the aqueous cleavage of the Ge-H bond of Ge(OH)3-H by HF, 3 further explicit waters, etchant at 1 mol/L, associative path / ωB97M-V/SMD//B3LYP-D4 (remark: this method missed its lab check; the change with temperature is unreliable; ωB97M-V's barriers for Ge and SiGe are far above those from measured etch rates) / Gibbs energy barrier at 80 °C (largest rise from the reactants or any minimum reached first): 131.0 kJ/mol / log10 of the Eyring rate per bond in s⁻¹ (80 °C, 1 mol/L of etchant): -6.5
Si(001)-(2×1):H with non-rebonded SB steps, reaction SiH4(g) + H* → SiH3* + H2(g) (exchange with a surface group; the molecule's Si atom gives one of its own H atoms to the leaving group, and takes the surface's) at a surface Si atom at a step's edge, 4.73 nm² slab cell / ωB97M-V//r²SCAN+rVV10 (remark: not checked against measurements; a lower path may exist) / activation barrier (from the adsorbed state): 2.48 eV / transition-state energy (relative to the separated reactants): 2.24 eV / reverse barrier (from the adsorbed products): 2.25 eV / overall barrier (largest rise from any state to a later one, desorption included): 2.48 eV
hydrogen loss from adsorbed SiHF₃ (SiHF₃* → SiF₃* + H*) on the Mo/Si-terminated (110) slab of tetragonal MoSi₂ / rev-vdW-DF2 (remark: not checked against measurements) / reaction energy (each species adsorbed separately): -0.12 eV
a Si dangling bond (backed by three O) near the interface of SiO2 on Si0.75Ge0.25(001) strained to Si, 3.6 Å into the amorphous SiO2 from interface 2, total charge 0, reaction: Si-F + H2O → Si-OH + HF / r²SCAN+rVV10 + transition-state theory with a kT/h prefactor (remark: one path at one site in one model; not checked against measurements) / log10 of the zero-point-corrected forward rate per second (at 125 °C): -1.2 / log10 of the zero-point-corrected forward rate per second (at 400 °C): 4.8